trigonal Ta9Ir8AuGa2Ge7 (P3m1, trigonal) / r2SCAN meta-GGA / phononic thermal conductivity κph parallel to the crystallographic a axis at 300 K from the BTE at the r2SCAN level: 23.69 W/(m·K) / lattice contribution to the thermal conductivity along b at 300 K (Boltzmann transport, r2SCAN meta-GGA): 23.69 W/(m·K) / lattice thermal conductivity κL in the c direction at 300 K from the phonon BTE with the r2SCAN functional: 16.62 W/(m·K) / cutoff MFP giving half of the total lattice thermal conductivity at 300 K by the BTE with the r2SCAN meta-GGA: 88.7 nm / lattice contribution to the thermal conductivity at 300 K (directional average, single isotope per element, r2SCAN + BTE): 21.67 W/(m·K) / fractional four-phonon contribution to the inverse lifetime of heat-carrying phonons at 300 K from Boltzmann transport theory at the r2SCAN level: 3.0 %
monoclinic ZrTi2 (C2/m, monoclinic) / r2SCAN, from the Fermi surface / mean plasma frequency: 3.48 eV
cubic perovskite BaNbO3 / r2SCAN, from the optical spectrum / plasma frequency of the Drude term: 4.67 eV
tetragonal La3RuON4 (P4/mbm, tetragonal) / r2SCAN+rVV10 / heat of formation: -1.33 eV per atom
trigonal LiMgAlF6 (P312, trigonal), temperature: 300, grain: 20 / r2SCAN meta-GGA / maximum directional lattice thermal conductivity at 300 K from the Boltzmann transport equation with r2SCAN: 8.14 W/(m·K) / lattice contribution to the thermal conductivity at 300 K (directional average, single isotope per element, r2SCAN + BTE): 7.92 W/(m·K) / fractional four-phonon contribution to the inverse lifetime of heat-carrying phonons at 300 K from Boltzmann transport theory at the r2SCAN level: 5.3 % / cutoff MFP giving half of the total lattice thermal conductivity at 300 K by the BTE with the r2SCAN meta-GGA: 18.4 nm / phononic thermal conductivity κph parallel to the crystallographic a axis at 300 K from the BTE at the r2SCAN level: 7.75 W/(m·K) / lattice contribution to the thermal conductivity along b at 300 K (Boltzmann transport, r2SCAN meta-GGA): 7.75 W/(m·K)
TlBiTiSnO6 (F-43m) / r2SCAN meta-GGA / theoretical minimum direct band gap: 0.12 eV
orthorhombic BaSnSeS2 (Pnma, orthorhombic) / DD-RSH-CAM with spin-orbit coupling / offset of the lowest direct gap above the band gap calculated with DD-RSH-CAM: 0.45 eV
Rb3As4OBr4Cl2F7 (P1), (1-21) surface / r2SCAN meta-GGA / surface energy γ: 0.08 J/m²
monoclinic CaBiGaTiO6 (Pc, monoclinic) / r2SCANh / heat of formation: -2.54 eV per atom
KGaBiSb2As (Pnma) / r2SCAN+rVV10 / cell volume per atom: 30.6 Å³/atom
cubic MgHf3Co4Sb4 (P-43m, cubic) / r2SCAN meta-GGA / heat of formation: -0.50 eV per atom
orthorhombic Pb2ZrO6 (Pnnm, orthorhombic), carriers: electrons, per-atom: 0.1 / r2SCAN meta-GGA / r2SCAN-calculated critical temperature for superconductivity at an electron doping level of 0.1 per atom: 17.4 K / anisotropic Tc at a doping of 0.1 electrons per atom (r2SCAN): 16.5 K / electron-phonon coupling strength calculated with r2SCAN for 0.1 added electrons per atom: 1.51 / logarithmic moment ω_log of the r2SCAN Eliashberg spectral function at a doping level of 0.1 e⁻/atom: 10.8 meV
ZnGeSe3 (C222) / HSE06 hybrid DFT / theoretical E_gap: 1.69 eV
monoclinic NaAsS2 (Cc, monoclinic) / r2SCAN meta-GGA / r2SCAN-calculated ε_inf: 5.38
rhombohedral CdInSbTe (R3m, rhombohedral), start: r²SCAN, carriers: holes / G₀W₀@r2SCAN, with spin-orbit coupling where it matters, at 300 K / G0W0 hole density-of-states effective mass: 0.27 m₀
cubic Na4Tl4Al6Si6O24BrF (P23, cubic), temperature: 300 / Boltzmann equation in the hybrid HSE06 / direction-averaged lattice thermal conductivity κ_lat at 300 K from the HSE06 phonon BTE: 1.18 W/(m·K) / lowest directional lattice thermal conductivity at 300 K from the Boltzmann transport equation with HSE06: 1.18 W/(m·K) / anisotropy factor κ_lat(max)/κ_lat(min) at T = 300 K from the BTE with the HSE06 hybrid functional: 1.00 / mean relative phonon linewidth at 300 K (HSE06): 5.0 % / HSE06 coherence fraction κC/(κP + κC) at 300 K: 52 %
MnNb3S6 (P6322) / r2SCAN meta-GGA / photon-energy span of the optically clear window above the lowest-lying plasmon mode: 0.75 eV / energy width of the hyperbolic regime: 0.14 eV / C*: 1 / CIELAB L*: 68 / a* value: 0.00 / CIE b*: -1
rhombohedral Ba5PrCoHf5O18(10-17) slab (R3, rhombohedral), nonmagnetic calculation / r2SCAN+rVV10 / surface energy γ: 1.39 J/m²
orthorhombic Mn2TeS(010) slab (Pmn2_1, orthorhombic) / r2SCAN+rVV10 / surface energy γ: 0.69 J/m²
tetragonal ZnAl2Te4 (P-42c, tetragonal) / HSE06 hybrid DFT / cell volume per atom: 31.1 Å³/atom
half-Heusler MnIrSn / r2SCAN meta-GGA / shear modulus G: 46 GPa / elastic modulus (E): 124 GPa
monoclinic NiPd3Si4(012) slab (P2_1/m, monoclinic), nonmagnetic calculation / r2SCAN meta-GGA / electron work function: 4.80 eV
Cs2PbSi (I41/a), temperature: 300 / r2SCAN meta-GGA / maximum directional lattice thermal conductivity at 300 K from the Boltzmann transport equation with r2SCAN: 0.23 W/(m·K) / lattice contribution to the thermal conductivity at 300 K (directional average, single isotope per element, r2SCAN + BTE): 0.22 W/(m·K) / fractional four-phonon contribution to the inverse lifetime of heat-carrying phonons at 300 K from Boltzmann transport theory at the r2SCAN level: 9.3 % / cutoff MFP giving half of the total lattice thermal conductivity at 300 K by the BTE with the r2SCAN meta-GGA: 17.5 nm / phononic thermal conductivity κph parallel to the crystallographic a axis at 300 K from the BTE at the r2SCAN level: 0.23 W/(m·K) / lattice contribution to the thermal conductivity along b at 300 K (Boltzmann transport, r2SCAN meta-GGA): 0.23 W/(m·K)
rhombohedral PbInTeI (R3m, rhombohedral) / HSE06 hybrid DFT / theoretical minimum direct band gap: 0.80 eV / theoretical SOC-corrected band gap: 0.26 eV